Calculated properties

isolated Rh adatom on Rh(111) with 0.25 ML of Pt substituted into the surface layer by PBEsol (remark: functionals disagree on its spin; the added element's arrangement is assumed) → distance to the nearest Rh atom (at the easiest hop's saddle) 2.37 Å, height above the clean surface's outermost atom (at the easiest hop's saddle) 1.90 Å, Bader charge (at the easiest hop's saddle) 0.07 e, magnitude of its Hirshfeld spin moment (at the easiest hop's saddle) 0.00 μB